Computed values

Compound; Symmetry; Case; Method; Remark; Result
Ti₃AsN; No. 63; -; r2SCAN; -; density of states within about 0.4 eV of the Fermi level 0.504 states/eV per atom
Ni₃AgSn₂Sb; No. 8; (010) facet, 10.3 Å film; r2SCAN; -; work function 4.59 eV
Zr₅RuSb₃; No. 193; Si(Sb), 1 in 12; r2SCAN+SOC; -; density of states within about 0.4 eV of the Fermi level 0.644 states/eV per atom
La4PtAu3Ge8; Cm; -; r2SCAN; -; volume 21.9 Å³/atom
V2TiMoS8; Pmm2; Cd substituting for V (site 2 of 2), 1 in 4; HSE06+D3(BJ); -; "density of states within about 0.4 eV of the Fermi level 0.182 states/eV per atom; spin polarisation near the Fermi level 49.57 %; net spin moment of the cell 5.543 μB; largest spin moment on one atom 1.045 μB"
Ba₂AlSiP; No. 11; (010) facet, 4.3 Å film; HSE06; -; theoretical band gap 0.75 eV
Au4Sn2Bi3; C2/m; (010) surface, 8.4 Å film; HSE06; -; work function 4.40 eV
NbRu₂Al; No. 225; Sn(Al), 1 in 8; r2SCAN; -; "lattice constant a 6.176 Å; mean distance from the doped site to its 8 nearest neighbours 2.718 Å; change in volume per atom 1.069 %"
RbK2Mn2F7; I4/mmm; Al substituting for Mn, 1 in 4; PBEsol; "not the ground state; doubtful: the moment doesn't fit the electron count, so bands are partly filled on this k-mesh"; "net spin moment of the cell 14.44 μB; largest spin moment on one atom 4.209 μB"
beta-PtAl; -; -; PBEsol; doubtful; density of states within about 0.4 eV of the Fermi level 0.351 states/eV per atom
K₃NaFe₂O₈; No. 164; -; PBEsol+SOC; -; "largest spin moment on one atom 1.243 μB; largest orbital moment on one atom, in size 0.025 μB"
TiTaMo2; P4mm; (110) surface, 11.1 Å film; r2SCAN+SOC; -; theoretical band gap 0.00 eV